Computed values

When CaAuZn2Ga (Imm2) is calculated with r²SCAN, the Ca-3d N(E_F) per eV per Ca atom is 0.51, the Au-5d N(E_F) per eV per Au atom is 0.091, the Zn-3d N(E_F) per eV per Zn atom is 0.011, the Ga-4s N(E_F) per eV per Ga atom is 0.049 and the Ga-4p N(E_F) per eV per Ga atom is 0.68. When Ni3Pt2 (I4/mmm) is calculated with r²SCAN, the Ni-3d N(E_F) per eV per Ni atom is 1.19 and the Pt-5d N(E_F) per eV per Pt atom is 0.66. When Sr2Au3Al (Pmm2) is calculated with r²SCAN, the Sr-4d N(E_F) per eV per Sr atom is 0.53, the Au-5d N(E_F) per eV per Au atom is 0.074 and the Al-3p N(E_F) per eV per Al atom is 1.14. We ran r²SCAN on SrAgRu2O8 (C2/m) and found that its Ag-4d N(E_F) per eV per Ag atom is 0.51, its Sr-4d N(E_F) per eV per Sr atom is 0.070, its Ru-4d N(E_F) per eV per Ru atom is 0.88 and its O-2p N(E_F) per eV per O atom is 0.36. We ran r²SCAN on Hf2TiN2 (Pnma) and found that its Hf-5d N(E_F) per eV per Hf atom is 0.40, its Ti-3d N(E_F) per eV per Ti atom is 0.68 and its N-2p N(E_F) per eV per N atom is 0.073. We ran r²SCAN on La2NiGe (P2_1/m) and found that its La-5d N(E_F) per eV per La atom is 0.92, its La-4f N(E_F) per eV per La atom is 0.078, its Ni-3d N(E_F) per eV per Ni atom is 0.37, its Ge-4s N(E_F) per eV per Ge atom is 0.019 and its Ge-4p N(E_F) per eV per Ge atom is 0.32. When HfZrTiNi2Pd2As4 (Pm) is calculated with r²SCAN, the Hf-5d N(E_F) per eV per Hf atom is 0.20, the Zr-4d N(E_F) per eV per Zr atom is 0.24, the Ti-3d N(E_F) per eV per Ti atom is 0.43, the Ni-3d N(E_F) per eV per Ni atom is 0.18, the Pd-4d N(E_F) per eV per Pd atom is 0.077 and the As-4s N(E_F) per eV per As atom is 0.005. We ran r²SCAN on Sc3Hf3MnSb2 (P-62m) and found that its Sc-3d N(E_F) per eV per Sc atom is 0.93, its Hf-5d N(E_F) per eV per Hf atom is 1.12, its Mn-3d N(E_F) per eV per Mn atom is 0.53, its Sb-5s N(E_F) per eV per Sb atom is 0.008 and its Sb-5p N(E_F) per eV per Sb atom is 0.12. We ran r²SCAN on Sr2NiAl4Ge2 (I4/mmm) and found that its Sr-4d N(E_F) per eV per Sr atom is 0.31, its Ni-3d N(E_F) per eV per Ni atom is 0.14, its Al-3p N(E_F) per eV per Al atom is 0.081, its Ge-4s N(E_F) per eV per Ge atom is 0.018 and its Ge-4p N(E_F) per eV per Ge atom is 0.16. We ran r²SCAN on LaPdAl4 (Cmcm) and found that its La-5d N(E_F) per eV per La atom is 0.50, its La-4f N(E_F) per eV per La atom is 0.10, its Pd-4d N(E_F) per eV per Pd atom is 0.13 and its Al-3p N(E_F) per eV per Al atom is 0.25. When Sr3LaMn4O10 (Pm) is calculated with r2SCAN+U, the Sr-4d N(E_F) per eV per Sr atom is 0.005, the La-5d N(E_F) per eV per La atom is 0.006, the La-4f N(E_F) per eV per La atom is 0.004, the Mn-3d N(E_F) per eV per Mn atom is 0.17 and the O-2p N(E_F) per eV per O atom is 0.051. When TiFe2Co3 (Cmmm) is calculated with r²SCAN, the Ti-3d N(E_F) per eV per Ti atom is 0.57, the Fe-3d N(E_F) per eV per Fe atom is 0.23 and the Co-3d N(E_F) per eV per Co atom is 0.13.